Simulation summary

| Compound | Symmetry | expt. | Theory | Result |
|---|---|---|---|---|
| NaCl-type cesium hydride | - | density 3.42 g/cm³ (cubic, 298 K), cohesive energy 82 kcal/mol | r²SCAN | ρ 3.43 g/cm^3; E_hull (compound itself excluded from the hull) -260 meV/atom; cohesion energy 1.77 eV per atom |
| Zr₂TiTl | P4/mmm | - | r²SCAN | ρ 8.38 g/cm^3; E_hull (compound itself excluded from the hull) 27 meV/atom; cohesion energy 4.65 eV per atom; DOS at the Fermi level 0.63 per eV per atom |
| CuMnVO4 | Cmcm | - | r2SCAN+U | ρ 4.79 g/cm^3; E_hull (compound itself excluded from the hull) 23 meV/atom |
| LiMn4As3 | I-4m2 | - | r²SCAN | ρ 4.59 g/cm^3; cohesion energy 3.38 eV per atom |
| Lu₂MnS₄ | Fd-3m | density 5.44 g/cm³ (spinel) | r²SCAN | ρ 5.47 g/cm^3; E_hull (compound itself excluded from the hull) -6 meV/atom; cohesion energy 5.37 eV per atom |
| Sr₈RuSi | P4/nmm | - | r²SCAN | ρ 2.93 g/cm^3; E_hull (compound itself excluded from the hull) 12 meV/atom; cohesion energy 2.72 eV per atom; DOS at the Fermi level 1.25 per eV per atom |
| copper germanium telluride | Cc | Cu2GeTe3 (phase not stated): density 5.92 g/cm³ | r2SCAN+rVV10 | ρ 6.11 g/cm^3; E_hull (compound itself excluded from the hull) 17 meV/atom; cohesion energy 3.40 eV per atom |
| LuZnFeO₄ | R3m | - | r2SCAN+U | ρ 7.03 g/cm^3; E_hull (compound itself excluded from the hull) 32 meV/atom |